{"compound": "Heusler ScNi2In", "method": "PET-OMat-S (machine-learned potential)", "volume [Å³ per atom]": 15.4}
{"compound": "SiO2", "space_group": "Cc", "system": "+3% uniaxial strain along [010]", "method": "PBE", "longest distance from O to its first shell of neighbours [Å]": 1.627, "mean transverse strain [%]": -0.087}
{"compound": "BaSrTi2O6", "space_group": "P4mm", "method": "PBE0", "calculated band gap [eV]": 4.06, "measured": "Ba0.5Sr0.5TiO3 (alloy, Pm-3m): optical gap = 3.2 eV (film, spin-coated at 8000 rpm on Si(100), annealed 850 C, reflectance Tauc plot)"}
{"compound": "CdZnSSe", "space_group": "R3m", "system": "-1% biaxial strain in the (0001) plane", "method": "PBEsol", "strain normal to the (0001) plane [%]": 0.734}
{"compound": "orthorhombic WHfSi2O8", "space_group": "Imm2, no. 44", "system": "+2% biaxial strain in the (001) plane, other dimensions held", "method": "PBEsol", "remark": "doubtful: the gap is so narrow that the bands may be crossed or inverted", "calculated band gap [eV]": 0.11}
{"compound": "monoclinic In5GaSb6 (indium gallium antimonide)", "space_group": "C2/m, no. 12", "method": "r²SCAN", "formation energy [eV per atom]": -0.03}
{"compound": "rhombohedral CSn3O8", "space_group": "R3m, no. 160", "method": "PBE0@PBE", "calculated band gap [eV]": 2.91}
{"compound": "rhombohedral ZrSn3Te8 (zirconium tin telluride)", "space_group": "R-3m, no. 166", "method": "LDA", "density of states within about 0.4 eV of the Fermi level [states/eV per atom]": 0.600}